Computed values

tetragonal MnBF5 in I-4 was studied in r²SCAN+U, where its largest local moment equals 4.14 μB, its saturation magnetization equals 0.00 T and its magnetic energy difference ΔE = E_other − E_FM (lowest-energy other order) equals -9.7 meV per magnetic atom.

tetragonal PbLi2GeS4 in I-42m was studied in r²SCAN+rVV10, where its theoretical band-gap energy equals 2.61 eV. When PbLi2GeS4 (I-42m) is measured, the band gap is 2.41 eV (tetragonal).

TaNb2Mn3C in Fdd2 was studied in DFT-r2SCAN, where its largest local moment equals 3.30 μB, its saturation magnetization equals 0.26 T, its Fermi-level spin polarization magnitude equals 10 % and its magnetic energy difference ΔE = E_other − E_FM (lowest-energy other order) equals -118 meV per magnetic atom.

Within r²SCAN+U, triclinic Mn3Cu2F10 in P-1 is found to have a formation enthalpy of -2.47 eV per atom.

Within r²SCAN+rVV10, trigonal Te in P-3m1 is found to have a net magnetization of 0.00 μB per atom.

Within DFT-r2SCAN, cubic TiSr2GeO6 in Fm-3m is found to have a formation enthalpy of -2.98 eV per atom.

monoclinic MoLiP2O7 in C2 was studied in r²SCAN+U, where its largest local moment equals 1.76 μB, its saturation magnetization equals 0.00 T and its magnetic energy difference ΔE = E_other − E_FM (lowest-energy other order) equals -1.1 meV per magnetic atom.

Within DFT-r2SCAN, hexagonal Fe2Cs2O3Se in P-6m2 is found to have a volume of 23.8 Å3/atom.

hexagonal BePdSi in P-62m was studied in DFT-r2SCAN, where its formation enthalpy equals -0.06 eV per atom.

Within DFT-PBE, Dy4Ni2InGe4 in C2/m (remark: 4f moments left out) is found to have a net magnetization of 0.00 μB per atom.

tetragonal Tl2Cs3Cl5 in P4/mmm was studied in DFT-HSE06, where its theoretical minimum direct band gap equals 4.02 eV.

Within DFT-HSE06, orthorhombic PtK2As2 in Cmcm is found to have a theoretical band-gap energy of 0.86 eV.